Simulation summary

We ran r²SCAN+rVV10 on PdO2 (space group R-3m) (at 300 K) and found that its median speed of heat-carrying phonons along the lowest-κ direction is 1.1 km s⁻¹ and its median τ of heat-carrying phonons along the direction of lowest κ is 44 ps. When Rb2W3O12Te (space group P31c) (300 K) is calculated with DFT (r2SCAN), the median speed of heat-carrying phonons along the lowest-κ direction is 1.1 km s⁻¹ and the median τ of heat-carrying phonons along the direction of lowest κ is 5.5 ps. We ran DFT (r2SCAN) on CrAlS3 (space group Pnma) (600 K) and found that its median velocity of phonons carrying heat along the best-conducting direction is 2.7 km s⁻¹ and its median phonon lifetime (heat-carrying modes, κ_max direction) is 9.6 ps. When IrS2 (space group Pnma) (300 K) is calculated with DFT (r2SCAN), the median velocity of phonons carrying heat along the best-conducting direction is 2.2 km s⁻¹ and the median phonon lifetime (heat-carrying modes, κ_max direction) is 34 ps. We ran r²SCAN+rVV10 on Cr2SeS3 (space group P3m1) (at 600 K) and found that its median speed of heat-carrying phonons along the lowest-κ direction is 1.7 km s⁻¹ and its median τ of heat-carrying phonons along the direction of lowest κ is 30 ps. We ran DFT (r2SCAN) on clinopyroxene ZnSiO3 (space group C2/c) (300 K) and found that its median speed of heat-carrying phonons along the lowest-κ direction is 2.4 km s⁻¹ and its median τ of heat-carrying phonons along the direction of lowest κ is 6.0 ps. We ran DFT (r2SCAN) on PbAlIO6 (space group P312) (at 600 K) and found that its median speed of heat-carrying phonons along the lowest-κ direction is 1.8 km s⁻¹ and its median τ of heat-carrying phonons along the direction of lowest κ is 5.7 ps. We ran r²SCAN+rVV10 on In3PS3 (space group Pmn21) (300 K) and found that its median speed of heat-carrying phonons along the lowest-κ direction is 1.3 km s⁻¹ and its median τ of heat-carrying phonons along the direction of lowest κ is 23 ps.